Computed values

According to r2SCAN+rVV10, the reaction C4H7O2* + H2O → nPrCOOH + OH* at a full inhibitor layer of butanoic acid (bound by nPrCOOH + OH* → C4H7O2* + H2O; 5.0 per nm²) on OH-terminated amorphous HfO$_{2}$ (6.7 OH nm⁻²) (1.19 nm² periodic slab model) (remark: one patch of a glass that a learned potential made; the saddle covers only an earlier part of the step; the saddle may be that of another motion; the top comes before the co-reactant splits) has a d$_{TS}$(H–O) of the bond formed in the reaction of 1.73 Å, a d$_{TS}$(O–Hf) of the bond formed in the reaction of 2.33 Å, a d$_{TS}$(O–H) of the bond cleaved in the reaction of 0.98 Å and a TS imaginary frequency (lower bound) of 52 1/cm.